Relaxed structures from a DFT study of the ligand transfer F* + CH3COOH → CH3COO* + HF, which hands CH3COO to a top Hf atom (originally bonded to 6 F) on HfF4(100)

They can include metastable forms and reference structures, such as a clean host or a free molecule. Learned potentials proposed many of the starting structures, and made any amorphous part.

A slab (C2F128H4Hf32O2), relaxed in r2SCAN+rVV10 with the first 54 atoms held:
168
Lattice="12.5099 0 0 -3.1301 12.1119 0 0 0 30" pbc="T T F"
F 6.862 3.337 6
F -0.847 4.198 6.009
F -0.958 9.393 6
F 3.844 10.254 6.009
F 12.185 1.041 6.611
F 3.534 3.062 6.595
F 4.365 7.097 6.611
F 8.224 9.118 6.595
F 9.27 5.714 6.898
F 1.45 11.769 6.898
F 7.005 0.626 7.086
F -0.815 6.682 7.086
F 9.272 3.13 7.294
F 1.452 9.186 7.294
Hf 7.364 2.529 7.61
Hf 10.753 4.718 7.566
Hf -0.456 8.585 7.61
Hf 2.933 10.774 7.566
F 1.586 2.205 8.095
F 6.276 8.261 8.095
F 4.196 5.037 8.199
F 8.885 11.093 8.199
F 5.468 2.561 8.308
F 10.158 8.617 8.308
F 11.482 2.902 8.389
F 3.661 8.958 8.389
Hf -0.117 1.059 8.47
Hf 3.429 3.119 8.461
Hf 4.573 7.115 8.47
Hf 8.118 9.175 8.461
F 7.421 4.031 8.985
F -0.319 5.206 9.028
F -0.399 10.087 8.985
F 4.371 11.262 9.028
F 1.973 4.347 9.243
F 6.662 10.404 9.243
F 10.512 0.708 9.254
F 3.602 1.217 9.28
F 8.157 1.512 9.276
F 6.129 6.044 9.302
F 2.691 6.764 9.254
F 8.292 7.274 9.28
F 0.337 7.568 9.277
F -1.691 12.1 9.302
F 9.638 5.04 9.384
F 1.818 11.096 9.384
F 0.243 1.979 10.409
F 4.248 3.604 10.396
Hf 7.881 5.522 10.368
Hf 1.084 5.927 10.354
F 4.932 8.034 10.409
F 8.938 9.661 10.396
Hf 0.06 11.578 10.368
Hf 5.774 11.983 10.354
F 7.162 0.302 11.428
F 0.608 4.204 11.449
F 6.288 4.6 11.406
F 2.781 5.402 11.415
F -0.668 6.361 11.405
F -1.539 10.659 11.413
F 7.469 11.459 11.413
F 4.665 0.4 11.498
F 2.29 0.925 11.516
F 9.437 1.513 11.519
F 8.666 3.915 11.47
F 9.355 6.439 11.507
F 6.98 6.982 11.518
F 1.616 7.565 11.522
F 0.832 9.969 11.463
F 5.302 10.258 11.451
F 0.003 0.391 12.347
Hf 0.917 2.274 12.334
Hf 4.388 4.431 12.311
F 4.694 6.451 12.347
Hf 5.603 8.328 12.334
Hf 9.071 10.485 12.313
F 2.786 3.087 12.361
F 7.469 9.144 12.372
F 5.167 2.575 12.732
F 11.423 2.565 12.72
F 3.602 8.632 12.705
F 9.855 8.625 12.733
F 2.502 10.811 13.05
Hf 5.948 0.715 13.114
F 7.552 2.057 13.108
Hf 9.431 2.864 13.13
F 10.345 4.75 13.094
Hf 10.661 6.765 13.108
F -0.268 8.126 13.083
Hf 1.61 8.927 13.129
F 0.904 3.62 13.926
F 5.716 4.774 13.91
F -0.194 5.793 13.928
F 5.565 9.68 13.933
F -2.129 10.815 13.921
F 4.018 0.511 13.992
F 9.706 0.963 14.023
F 1.621 1.221 14.023
F 8.098 4.185 14.013
F 3.186 4.912 13.973
F 8.721 6.588 13.99
F 1.926 7.054 14.038
F 6.308 7.288 14.035
F 0.257 10.229 14.031
F 7.852 10.977 13.973
F 4.419 11.823 13.991
F 6.05 1.483 15.039
F -1.721 7.495 15.038
F 2.371 9.284 15.043
F 10.183 3.165 15.056
Hf 1.446 5.27 15.085
Hf 7.178 5.698 15.087
Hf 6.095 11.32 15.081
Hf -0.678 11.74 15.091
F 2.304 3.654 16.044
F 7.033 9.706 15.998
F 0.668 0.007 16.118
F -0.179 4.42 16.131
F 5.379 6.005 16.13
F 8.292 0.773 16.155
F 6.754 3.929 16.173
F 8.943 5.205 16.172
F 0.513 6.827 16.175
F -1.127 9.98 16.194
F 4.545 10.431 16.231
F 1.061 11.262 16.202
F 2.828 1.166 16.416
F 2.808 6.047 16.437
F 7.523 7.187 16.439
F 7.442 12.096 16.471
Hf 6.851 2.024 16.966
Hf 10.468 4.1 16.976
Hf -0.941 8.058 16.971
Hf 2.619 10.164 16.995
F 4.853 2.491 17.122
F 9.547 8.421 17.068
F 11.508 2.27 17.17
F 3.449 8.272 17.213
F 6.171 0.085 17.306
F 8.775 2.902 17.255
F 0.913 8.99 17.269
F 10.906 6.109 17.35
Hf 12.022 0.423 17.842
Hf 4.309 6.493 17.819
Hf 7.637 8.845 17.823
Hf 2.839 2.67 17.879
F 5.749 7.96 17.985
F 9.026 10.547 18.109
F 3.767 4.53 18.167
F 1.296 1.13 18.386
F 1.329 3.683 18.477
F 6.608 10.292 18.555
F 6.854 2.171 18.845
O 6.001 5.585 18.827
F -1.013 8.228 18.841
F 10.48 4.047 18.856
F 2.671 10.161 18.869
F 8.095 7.864 19.383
F 11.142 0.7 19.472
F 3.599 2.039 19.484
F 3.618 6.851 19.582
H 7.774 3.932 19.894
C 6.38 5.505 20.019
H 8.468 5.551 19.99
C 7.679 4.903 20.377
H 4.816 6.335 20.677
O 5.66 5.948 21.008
H 7.782 4.81 21.453

A slab (C2F128H4Hf32O2), relaxed in r2SCAN+rVV10 with the first 54 atoms held:
168
Lattice="12.5099 0 0 -3.1301 12.1119 0 0 0 30" pbc="T T F"
F 6.862 3.337 6
F -0.847 4.198 6.009
F -0.958 9.393 6
F 3.844 10.254 6.009
F 12.185 1.041 6.611
F 3.534 3.062 6.595
F 4.365 7.097 6.611
F 8.224 9.118 6.595
F 9.27 5.714 6.898
F 1.45 11.769 6.898
F 7.005 0.626 7.086
F -0.815 6.682 7.086
F 9.272 3.13 7.294
F 1.452 9.186 7.294
Hf 7.364 2.529 7.61
Hf 10.753 4.718 7.566
Hf -0.456 8.585 7.61
Hf 2.933 10.774 7.566
F 1.586 2.205 8.095
F 6.276 8.261 8.095
F 4.196 5.037 8.199
F 8.885 11.093 8.199
F 5.468 2.561 8.308
F 10.158 8.617 8.308
F 11.482 2.902 8.389
F 3.661 8.958 8.389
Hf -0.117 1.059 8.47
Hf 3.429 3.119 8.461
Hf 4.573 7.115 8.47
Hf 8.118 9.175 8.461
F 7.421 4.031 8.985
F -0.319 5.206 9.028
F -0.399 10.087 8.985
F 4.371 11.262 9.028
F 1.973 4.347 9.243
F 6.662 10.404 9.243
F 10.512 0.708 9.254
F 3.602 1.217 9.28
F 8.157 1.512 9.276
F 6.129 6.044 9.302
F 2.691 6.764 9.254
F 8.292 7.274 9.28
F 0.337 7.568 9.277
F -1.691 12.1 9.302
F 9.638 5.04 9.384
F 1.818 11.096 9.384
F 0.243 1.979 10.409
F 4.248 3.604 10.396
Hf 7.881 5.522 10.368
Hf 1.084 5.927 10.354
F 4.932 8.034 10.409
F 8.938 9.661 10.396
Hf 0.06 11.578 10.368
Hf 5.774 11.983 10.354
F 7.162 0.303 11.428
F 0.608 4.204 11.449
F 6.288 4.601 11.406
F 2.781 5.402 11.414
F -0.669 6.361 11.405
F -1.539 10.659 11.413
F 7.468 11.458 11.413
F 4.666 0.4 11.498
F 2.29 0.925 11.516
F 9.437 1.512 11.521
F 8.666 3.914 11.47
F 9.355 6.439 11.508
F 6.981 6.983 11.518
F 1.616 7.565 11.522
F 0.833 9.97 11.463
F 5.302 10.258 11.452
F 0.003 0.391 12.347
Hf 0.918 2.275 12.333
Hf 4.388 4.431 12.311
F 4.694 6.451 12.347
Hf 5.603 8.328 12.334
Hf 9.071 10.485 12.313
F 2.787 3.087 12.361
F 7.469 9.144 12.374
F 5.168 2.576 12.732
F 11.424 2.565 12.72
F 3.603 8.632 12.706
F 9.855 8.625 12.733
Hf 5.948 0.715 13.115
F 7.553 2.058 13.11
Hf 9.431 2.864 13.131
F 10.345 4.75 13.093
Hf 10.662 6.765 13.107
F -0.267 8.126 13.082
Hf 1.611 8.927 13.13
F 2.502 10.811 13.052
F 0.904 3.621 13.925
F 5.716 4.774 13.909
F -0.195 5.792 13.929
F 5.565 9.68 13.934
F -2.13 10.815 13.921
F 4.017 0.51 13.99
F 9.708 0.965 14.026
F 1.621 1.221 14.022
F 8.099 4.185 14.014
F 3.186 4.913 13.972
F 8.722 6.588 13.991
F 1.926 7.053 14.038
F 6.308 7.287 14.035
F 0.256 10.228 14.031
F 7.852 10.978 13.974
F 4.421 11.823 13.99
F 6.048 1.48 15.039
F -1.72 7.496 15.037
F 2.37 9.283 15.044
F 10.184 3.168 15.057
Hf 1.446 5.269 15.085
Hf 7.177 5.697 15.087
Hf 6.095 11.32 15.082
Hf -0.677 11.741 15.09
F 2.307 3.654 16.039
F 7.03 9.705 16
F 0.669 0.007 16.117
F -0.178 4.416 16.132
F 5.378 6.003 16.131
F 8.29 0.772 16.155
F 6.752 3.927 16.171
F 8.941 5.205 16.175
F 0.513 6.827 16.176
F -1.127 9.981 16.195
F 4.543 10.432 16.231
F 1.063 11.262 16.202
F 2.831 1.167 16.41
F 2.807 6.047 16.437
F 7.521 7.187 16.437
F 7.437 12.095 16.479
Hf 6.849 2.023 16.967
Hf 10.468 4.101 16.977
Hf -0.941 8.059 16.97
Hf 2.619 10.164 16.996
F 4.851 2.489 17.126
F 9.546 8.417 17.061
F 11.499 2.267 17.183
F 3.45 8.271 17.213
F 6.171 0.085 17.31
F 8.774 2.901 17.255
F 10.908 6.109 17.348
F 0.913 8.99 17.272
Hf 12.026 0.419 17.844
Hf 4.309 6.492 17.819
Hf 7.639 8.843 17.822
Hf 2.837 2.671 17.876
F 5.751 7.959 17.988
F 9.03 10.541 18.099
F 3.765 4.53 18.17
F 1.301 1.132 18.374
F 1.325 3.687 18.466
F 6.616 10.291 18.56
F 6.85 2.181 18.844
O 6.001 5.579 18.825
F -1.018 8.23 18.839
F 10.472 4.053 18.857
F 2.674 10.16 18.87
F 8.101 7.855 19.377
F 11.208 0.685 19.506
F 3.575 2.041 19.491
F 3.622 6.852 19.584
H 7.902 4.051 19.726
C 6.37 5.48 20.018
H 8.431 5.658 20.237
C 7.67 4.885 20.382
H 4.807 6.314 20.677
O 5.645 5.912 21.008
H 7.678 4.576 21.423

A slab (C2F127H3Hf32O2), relaxed in r2SCAN+rVV10 with the first 54 atoms held:
166
Lattice="12.5099 0 0 -3.1301 12.1119 0 0 0 30" pbc="T T F"
F 6.862 3.337 6
F -0.847 4.198 6.009
F -0.958 9.393 6
F 3.844 10.254 6.009
F 12.185 1.041 6.611
F 3.534 3.062 6.595
F 4.365 7.097 6.611
F 8.224 9.118 6.595
F 9.27 5.714 6.898
F 1.45 11.769 6.898
F 7.005 0.626 7.086
F -0.815 6.682 7.086
F 9.272 3.13 7.294
F 1.452 9.186 7.294
Hf 7.364 2.529 7.61
Hf 10.753 4.718 7.566
Hf -0.456 8.585 7.61
Hf 2.933 10.774 7.566
F 1.586 2.205 8.095
F 6.276 8.261 8.095
F 4.196 5.037 8.199
F 8.885 11.093 8.199
F 5.468 2.561 8.308
F 10.158 8.617 8.308
F 11.482 2.902 8.389
F 3.661 8.958 8.389
Hf -0.117 1.059 8.47
Hf 3.429 3.119 8.461
Hf 4.573 7.115 8.47
Hf 8.118 9.175 8.461
F 7.421 4.031 8.985
F -0.319 5.206 9.028
F -0.399 10.087 8.985
F 4.371 11.262 9.028
F 1.973 4.347 9.243
F 6.662 10.404 9.243
F 10.512 0.708 9.254
F 3.602 1.217 9.28
F 8.157 1.512 9.276
F 6.129 6.044 9.302
F 2.691 6.764 9.254
F 8.292 7.274 9.28
F 0.337 7.568 9.277
F -1.691 12.1 9.302
F 9.638 5.04 9.384
F 1.818 11.096 9.384
F 0.243 1.979 10.409
F 4.248 3.604 10.396
Hf 7.881 5.522 10.368
Hf 1.084 5.927 10.354
F 4.932 8.034 10.409
F 8.938 9.661 10.396
Hf 0.06 11.578 10.368
Hf 5.774 11.983 10.354
F 7.167 0.291 11.444
F 6.288 4.6 11.401
F 2.78 5.405 11.414
F -0.669 6.365 11.398
F -1.54 10.66 11.413
F 7.469 11.459 11.411
F 4.667 0.394 11.506
F 2.292 0.924 11.516
F 9.441 1.511 11.518
F 8.667 3.914 11.469
F 0.606 4.205 11.451
F 9.359 6.443 11.498
F 6.981 6.984 11.518
F 1.613 7.571 11.523
F 0.833 9.976 11.476
F 5.305 10.256 11.451
F 0.004 0.39 12.346
Hf 0.919 2.273 12.331
Hf 4.39 4.432 12.307
F 4.692 6.454 12.347
Hf 5.602 8.33 12.334
Hf 9.067 10.486 12.315
F 2.786 3.087 12.354
F 7.467 9.146 12.377
F 5.164 2.575 12.73
F 11.427 2.56 12.722
F 3.6 8.635 12.711
F 9.854 8.627 12.733
Hf 5.945 0.718 13.128
F 7.553 2.051 13.106
Hf 9.435 2.858 13.129
F 10.347 4.748 13.089
Hf 10.662 6.766 13.097
F -0.271 8.131 13.084
Hf 1.611 8.928 13.141
F 2.497 10.809 13.079
F 0.91 3.617 13.925
F 5.726 4.774 13.894
F -0.191 5.792 13.909
F 5.553 9.686 13.938
F -2.129 10.817 13.921
F 4.017 0.507 14.004
F 9.686 0.953 14.031
F 1.622 1.221 14.021
F 8.102 4.177 14.002
F 3.188 4.91 13.964
F 8.719 6.587 13.962
F 1.923 7.053 14.02
F 6.315 7.293 14.027
F 7.842 10.983 13.975
F 4.393 11.821 14.035
F 0.261 10.22 14.058
F 6.042 1.518 15.043
F 10.191 3.153 15.047
F -1.729 7.483 15.034
Hf 1.441 5.277 15.068
Hf 7.198 5.694 15.067
F 2.378 9.255 15.088
Hf 6.081 11.316 15.1
Hf -0.686 11.742 15.097
F 7.034 9.703 15.988
F 0.667 0.018 16.117
F 2.313 3.693 16.054
F -0.18 4.422 16.115
F 8.97 5.203 16.135
F 5.349 6.02 16.059
F 8.28 0.757 16.186
F 6.754 3.952 16.166
F 0.508 6.826 16.167
F -1.151 9.979 16.194
F 1.041 11.263 16.221
F 4.523 10.387 16.277
F 2.83 1.188 16.409
F 2.828 6.125 16.356
F 7.539 7.168 16.417
F 7.437 12.087 16.483
Hf 6.846 2.049 16.983
Hf 10.473 4.094 16.975
Hf -0.952 8.052 16.967
Hf 2.588 10.181 17.035
F 9.54 8.409 17.073
F 11.517 2.259 17.154
F 4.845 2.551 17.157
F 8.774 2.907 17.235
F 6.148 0.106 17.279
F 0.884 8.995 17.263
F 10.911 6.104 17.354
F 3.327 8.261 17.534
Hf 4.35 6.488 17.731
Hf 12.023 0.421 17.848
F 5.726 8.01 17.807
Hf 7.636 8.84 17.811
Hf 2.812 2.681 17.881
F 9.026 10.542 18.1
F 3.638 4.606 18.165
F 1.314 1.101 18.39
F 1.259 3.644 18.452
O 6.071 5.514 18.616
F 6.612 10.282 18.56
F 10.506 4.022 18.848
F -1.018 8.225 18.838
F 6.865 2.156 18.856
F 2.507 10.302 18.905
F 8.001 7.832 19.373
F 11.156 0.696 19.482
F 3.577 2.121 19.508
C 5.653 5.826 19.779
O 4.556 6.505 19.823
H 6.617 4.366 20.935
C 6.384 5.43 20.996
H 7.332 5.972 21.005
H 5.811 5.661 21.889

A slab (C2F128H4Hf32O2), relaxed in r2SCAN+rVV10 with the first 54 atoms held:
168
Lattice="12.5099 0 0 -3.1301 12.1119 0 0 0 30" pbc="T T F"
F 6.862 3.337 6
F -0.847 4.198 6.009
F -0.958 9.393 6
F 3.844 10.254 6.009
F 12.185 1.041 6.611
F 3.534 3.062 6.595
F 4.365 7.097 6.611
F 8.224 9.118 6.595
F 9.27 5.714 6.898
F 1.45 11.769 6.898
F 7.005 0.626 7.086
F -0.815 6.682 7.086
F 9.272 3.13 7.294
F 1.452 9.186 7.294
Hf 7.364 2.529 7.61
Hf 10.753 4.718 7.566
Hf -0.456 8.585 7.61
Hf 2.933 10.774 7.566
F 1.586 2.205 8.095
F 6.276 8.261 8.095
F 4.196 5.037 8.199
F 8.885 11.093 8.199
F 5.468 2.561 8.308
F 10.158 8.617 8.308
F 11.482 2.902 8.389
F 3.661 8.958 8.389
Hf -0.117 1.059 8.47
Hf 3.429 3.119 8.461
Hf 4.573 7.115 8.47
Hf 8.118 9.175 8.461
F 7.421 4.031 8.985
F -0.319 5.206 9.028
F -0.399 10.087 8.985
F 4.371 11.262 9.028
F 1.973 4.347 9.243
F 6.662 10.404 9.243
F 10.512 0.708 9.254
F 3.602 1.217 9.28
F 8.157 1.512 9.276
F 6.129 6.044 9.302
F 2.691 6.764 9.254
F 8.292 7.274 9.28
F 0.337 7.568 9.277
F -1.691 12.1 9.302
F 9.638 5.04 9.384
F 1.818 11.096 9.384
F 0.243 1.979 10.409
F 4.248 3.604 10.396
Hf 7.881 5.522 10.368
Hf 1.084 5.927 10.354
F 4.932 8.034 10.409
F 8.938 9.661 10.396
Hf 0.06 11.578 10.368
Hf 5.774 11.983 10.354
F 7.16 0.308 11.422
F 0.609 4.203 11.448
F 6.287 4.602 11.407
F 2.78 5.401 11.416
F -0.667 6.359 11.407
F -1.539 10.658 11.413
F 7.467 11.458 11.417
F 4.666 0.4 11.496
F 2.289 0.924 11.517
F 9.436 1.51 11.523
F 8.664 3.912 11.468
F 9.353 6.44 11.508
F 6.98 6.984 11.517
F 1.621 7.565 11.52
F 0.835 9.971 11.463
F 5.301 10.26 11.457
F 0.002 0.39 12.349
Hf 0.917 2.276 12.334
Hf 4.387 4.43 12.311
F 4.692 6.451 12.347
Hf 5.604 8.327 12.334
Hf 9.073 10.484 12.312
F 2.788 3.085 12.364
F 7.47 9.144 12.373
F 5.171 2.574 12.731
F 11.424 2.564 12.718
F 3.605 8.634 12.71
F 9.855 8.625 12.731
Hf 5.951 0.714 13.111
F 7.556 2.057 13.118
Hf 9.433 2.867 13.129
F 10.348 4.749 13.082
Hf 10.661 6.766 13.108
F -0.265 8.125 13.076
Hf 1.611 8.925 13.128
F 2.502 10.812 13.054
F 0.901 3.626 13.924
F 5.712 4.768 13.908
F -0.202 5.795 13.942
F 5.578 9.668 13.947
F -2.128 10.813 13.92
F 4.012 0.513 13.981
F 9.722 0.967 14.029
F 1.617 1.224 14.023
F 8.1 4.189 14.011
F 3.185 4.911 13.974
F 8.729 6.585 14
F 1.925 7.05 14.037
F 6.308 7.279 14.03
F 0.255 10.227 14.027
F 7.856 10.967 13.985
F 4.44 11.817 13.963
F 6.052 1.454 15.04
F -1.712 7.515 15.032
F 2.364 9.284 15.04
F 10.19 3.178 15.052
Hf 1.448 5.272 15.09
Hf 7.168 5.692 15.088
Hf 6.097 11.325 15.074
Hf -0.674 11.74 15.083
F 2.301 3.639 16.034
F 7.024 9.72 16.045
F 0.663 0.01 16.109
F 8.287 0.771 16.14
F -0.172 4.423 16.146
F 5.393 5.983 16.149
F 6.752 3.908 16.162
F 8.924 5.199 16.19
F 0.519 6.836 16.177
F -1.116 9.994 16.199
F 4.544 10.447 16.224
F 1.082 11.272 16.192
F 2.824 1.157 16.41
F 2.807 6.031 16.45
F 7.522 7.197 16.419
F 7.424 12.099 16.492
Hf 6.855 2.018 16.969
Hf 10.465 4.104 16.978
Hf -0.938 8.066 16.965
F 9.547 8.435 17.036
Hf 2.625 10.159 16.996
F 4.851 2.456 17.102
F 11.509 2.275 17.182
F 8.787 2.882 17.243
F 3.461 8.276 17.167
F 6.19 0.086 17.349
F 10.9 6.121 17.334
F 0.913 8.999 17.278
Hf 12.029 0.424 17.837
Hf 7.644 8.823 17.818
Hf 2.843 2.667 17.86
Hf 4.295 6.497 17.852
F 5.745 7.981 17.966
F 3.806 4.495 18.14
F 9.022 10.544 18.087
F 1.303 1.135 18.38
F 1.351 3.691 18.482
F 6.665 10.209 18.701
F 6.832 2.279 18.84
F -1.041 8.249 18.833
F 10.459 4.071 18.855
O 5.985 5.683 18.905
F 2.69 10.143 18.87
F 8.183 7.687 19.285
F 11.171 0.682 19.48
F 3.606 2.022 19.47
F 3.447 6.825 19.505
C 6.275 5.223 20.033
H 7.897 6.165 20.007
H 5.235 3.424 20.325
O 7.434 5.483 20.551
C 5.369 4.379 20.836
H 4.39 4.859 20.886
H 5.773 4.213 21.829

A slab (C2F128H4Hf32O2), relaxed in r2SCAN+rVV10 with the first 54 atoms held:
168
Lattice="12.5099 0 0 -3.1301 12.1119 0 0 0 30" pbc="T T F"
F 6.862 3.337 6
F -0.847 4.198 6.009
F -0.958 9.393 6
F 3.844 10.254 6.009
F 12.185 1.041 6.611
F 3.534 3.062 6.595
F 4.365 7.097 6.611
F 8.224 9.118 6.595
F 9.27 5.714 6.898
F 1.45 11.769 6.898
F 7.005 0.626 7.086
F -0.815 6.682 7.086
F 9.272 3.13 7.294
F 1.452 9.186 7.294
Hf 7.364 2.529 7.61
Hf 10.753 4.718 7.566
Hf -0.456 8.585 7.61
Hf 2.933 10.774 7.566
F 1.586 2.205 8.095
F 6.276 8.261 8.095
F 4.196 5.037 8.199
F 8.885 11.093 8.199
F 5.468 2.561 8.308
F 10.158 8.617 8.308
F 11.482 2.902 8.389
F 3.661 8.958 8.389
Hf -0.117 1.059 8.47
Hf 3.429 3.119 8.461
Hf 4.573 7.115 8.47
Hf 8.118 9.175 8.461
F 7.421 4.031 8.985
F -0.319 5.206 9.028
F -0.399 10.087 8.985
F 4.371 11.262 9.028
F 1.973 4.347 9.243
F 6.662 10.404 9.243
F 10.512 0.708 9.254
F 3.602 1.217 9.28
F 8.157 1.512 9.276
F 6.129 6.044 9.302
F 2.691 6.764 9.254
F 8.292 7.274 9.28
F 0.337 7.568 9.277
F -1.691 12.1 9.302
F 9.638 5.04 9.384
F 1.818 11.096 9.384
F 0.243 1.979 10.409
F 4.248 3.604 10.396
Hf 7.881 5.522 10.368
Hf 1.084 5.927 10.354
F 4.932 8.034 10.409
F 8.938 9.661 10.396
Hf 0.06 11.578 10.368
Hf 5.774 11.983 10.354
F 7.159 0.313 11.424
F 0.61 4.203 11.449
F 6.288 4.6 11.41
F 2.781 5.401 11.414
F -0.669 6.357 11.405
F -1.539 10.658 11.411
F 7.468 11.459 11.416
F 4.668 0.405 11.494
F 2.289 0.922 11.518
F 9.431 1.512 11.523
F 8.668 3.911 11.464
F 9.351 6.436 11.514
F 6.979 6.981 11.52
F 1.62 7.565 11.519
F 0.832 9.974 11.466
F 5.299 10.261 11.452
Hf 0.917 2.274 12.335
Hf 4.386 4.431 12.311
F 4.692 6.451 12.346
Hf 5.603 8.328 12.332
Hf 9.074 10.484 12.311
F 0.004 0.39 12.351
F 2.787 3.083 12.36
F 7.468 9.145 12.369
F 5.169 2.576 12.742
F 11.422 2.566 12.719
F 3.604 8.633 12.702
F 9.853 8.625 12.731
F 2.502 10.812 13.048
Hf 5.949 0.712 13.11
F 7.552 2.06 13.134
Hf 9.43 2.869 13.129
F 10.349 4.75 13.094
Hf 10.663 6.768 13.11
F -0.268 8.13 13.066
Hf 1.613 8.924 13.129
F 0.901 3.621 13.924
F 5.703 4.778 13.914
F -0.195 5.797 13.932
F 5.571 9.676 13.934
F -2.119 10.811 13.92
F 4.014 0.504 13.981
F 9.725 0.962 14.017
F 1.623 1.22 14.024
F 8.095 4.21 13.989
F 3.178 4.91 13.968
F 8.732 6.598 14.01
F 1.919 7.056 14.038
F 6.303 7.284 14.037
F 0.263 10.217 14.046
F 7.863 10.968 13.979
F 4.433 11.823 13.967
F -1.702 7.517 15.033
F 2.385 9.287 15.035
F 6.037 1.451 15.055
F 10.16 3.17 15.06
Hf 1.446 5.269 15.09
Hf 7.168 5.698 15.087
Hf 6.103 11.324 15.069
Hf -0.671 11.737 15.091
F 2.291 3.648 16.044
F 7.019 9.711 16.014
F 0.663 0.007 16.11
F 8.285 0.791 16.125
F 6.754 3.884 16.129
F -0.192 4.417 16.126
F 8.913 5.193 16.194
F 5.41 5.968 16.182
F 0.514 6.816 16.189
F -1.105 9.996 16.218
F 4.547 10.471 16.218
F 1.099 11.275 16.199
F 2.83 1.159 16.413
F 2.822 6.06 16.414
F 7.523 7.202 16.429
F 7.425 12.099 16.481
Hf 6.845 2.014 16.954
Hf 10.459 4.101 16.983
Hf -0.934 8.06 16.974
Hf 2.64 10.152 16.993
F 4.853 2.469 17.14
F 3.542 8.293 17.146
F 9.556 8.432 17.051
F 11.5 2.266 17.173
F 8.767 2.885 17.263
F 10.895 6.114 17.34
F 0.94 8.979 17.257
F 6.201 0.094 17.376
Hf 12.022 0.419 17.838
Hf 7.641 8.824 17.827
Hf 2.811 2.655 17.88
Hf 4.277 6.482 17.866
F 3.688 4.51 18.145
F 5.79 7.87 18.087
F 9 10.544 18.099
F 1.311 1.078 18.39
F 1.263 3.617 18.459
F 6.585 10.241 18.58
F -1.001 8.242 18.84
F 6.845 2.314 18.857
F 10.464 4.046 18.858
F 2.704 10.124 18.866
O 5.827 5.453 18.971
F 8.181 7.871 19.379
F 11.171 0.687 19.484
F 3.576 2.052 19.497
F 3.347 6.88 19.46
H 6.92 3.625 19.86
C 6.212 5.364 20.159
O 6.871 4.325 20.559
H 6.493 7.311 20.874
C 5.963 6.407 21.178
H 4.898 6.641 21.197
H 6.308 6.084 22.155
